Task: estimate the GGA-PBEsol result for tetragonal C1 N4 Nb4 Ta1 in I4mm (remark: doubtful: the average over energy may be far from the value at the Fermi level itself, and can even change the other way).
Answer: density of states within about 0.4 eV of the Fermi level 0.403 states/eV per atom

Task: estimate the r²SCAN result for Hf substituting for Zr in Zr2CuAl5 in Pbam (1 in 8).
Answer: density of states within about 0.4 eV of the Fermi level 0.251 states/eV per atom

Q: What does r²SCAN+SOC give for Pb replacing Ag (Pb_Ag) in orthorhombic Ag1 Al3 Cu4 in Pmma (1 in every 4 substituted)?
A: The density of states within about 0.4 eV of the Fermi level is 0.222 states/eV per atom.

Q: What does vdW-DF2 give for a neutral Cu antisite on the Rh site (Cu_Rh) in monoclinic Al8 Cu1 Rh2 in C2/m (33-atom host supercell)?
A: The density of states within about 0.4 eV of the Fermi level is 0.285 states/eV per atom.

Q: What does HSE give for As replacing Si (As_Si) in orthorhombic Ba2 Ga3 Si1 in Fmmm (1 in every 4 substituted)?
A: The density of states within about 0.4 eV of the Fermi level is 0.306 states/eV per atom.

Q: What does r²SCAN give for cubic Co2 Cu1 O4 in Fd-3m?
A: The density of states within about 0.4 eV of the Fermi level is 0.550 states/eV per atom, the spin polarisation near the Fermi level is -61.60 % and the largest spin moment on one atom is 0.442 μB.

Task: estimate the r²SCAN result for a neutral vacant Si site (Va_Si) in tetragonal Bi1 Si2 Sr5 in I4/mcm (32-atom host supercell).
Answer: density of states within about 0.4 eV of the Fermi level 0.399 states/eV per atom

Q: What does GAM give for monoclinic Au5 Ga1 Sc6 in C2/m?
A: The density of states within about 0.4 eV of the Fermi level is 0.997 states/eV per atom.